HSEsol run on As4SeS5, sheet (remark: doubtful: it includes the strain energy of another functional's geometry) finished: energy of mixing from As2Se3 and As2S3 as such sheets = -4.871 meV/atom
DFT (PBE) run on As2Se2S, freestanding sheet finished: energy of mixing from As2Se3 and As2S3 as such sheets = -3.018 meV/atom